Calculated properties

Task: estimate the r2SCAN+rVV10 result for Li4In4Sn (I4/mmm).
Answer: energy of formation -0.27 eV/atom

Q: What does r2SCAN+U give for monoclinic chromium metaphosphate (Cc) (remark: the magnetic order is undecided)?
A: The largest atomic moment is 2.43 μB, the magnetisation is 0.22 T and the lead of parallel spins over the best other order is -1 meV per magnetic atom.

Task: estimate the hybrid DFT (HSE06) result for tetragonal Cd3Mg2S4Se (I-4m2).
Answer: volume 25.1 Å³/atom

Q: What does DFT (r2SCAN) give for monoclinic Ni3O11P3 (P2_1/c)?
A: The computed band gap is 0.17 eV.

Q: What does r2SCAN, quasi-harmonic to first order give for rhombohedral Cr3O8Zn3 (R-3m)?
A: The mean linear thermal expansion at 300 K by r2SCAN is 6.7 10⁻⁶/K, the mean linear thermal expansion from 300 to 1000 K by r2SCAN is 8.3 10⁻⁶/K, the mean Grüneisen parameter at 300 K by r2SCAN is 1.23 and the thermal pressure coefficient at 300 K by r2SCAN is 3.77 MPa/K.

Q: What does hybrid DFT (HSE06) give for rhombohedral lithium hexafluoroferrate(III) (R-3)?
A: The computed band gap is 5.17 eV.

Task: estimate the r2SCAN+U result for triclinic O12TeW3 (P1).
Answer: density 7.18 g/cm³ and energy above competing phases 13 meV/atom

Q: What does DFT (r2SCAN) give for rhombohedral Ta6Zn7(10-14) surface (R-3m)?
A: The work function is 4.19 eV.

Task: estimate the DFT (r2SCAN) result for the (010) surface of Sr2GeO4 (P21/c).
Answer: surface energy 0.89 J/m2

Task: estimate the hybrid DFT (HSE06) result for monoclinic O8P2SnSr (C2/c).
Answer: computed least direct gap 6.04 eV and computed band gap with spin-orbit coupling 5.83 eV
Experiment gives O8P2SnSr (phase not stated) an optical gap of 3.76 eV (UV absorption edge, UV-Vis absorption).

Q: What does DFT (r2SCAN) give for Ca5Ge2Bi (I4/mcm)?
A: The shear modulus is 32 GPa and the Young's modulus is 77 GPa.

Task: estimate the r2SCAN+rVV10 result for orthorhombic Cu5Pt7 (Pmm2).
Answer: energy of formation -0.13 eV/atom

Q: What does hybrid DFT (HSE06) give for cubic Hf3Ni3Sb4 (I-43d)?
A: The energy of formation is -0.70 eV/atom.

Q: What does DFT (r2SCAN) give for smithsonite (zinc carbonate)?
A: The electronic permittivity is 3.24, the lowest optical vibration at Γ is 154 cm⁻¹, the highest vibration at Γ, with the longitudinal shift is 1576 cm⁻¹ and the mean frequency of the polar vibrations is 197 cm⁻¹.

Q: What does r2SCAN with the coupling to phonons give for ZrNbC2 (R-3m)?
A: The Sommerfeld coefficient γ in r2SCAN is 4.67 mJ/(mol K²).

Q: What does HSE06+D3 give for monoclinic hafnium triselenide (P2_1/m)?
A: The computed least direct gap is 1.04 eV, the density is 7.75 g/cm³ and the energy above competing phases is -58 meV/atom.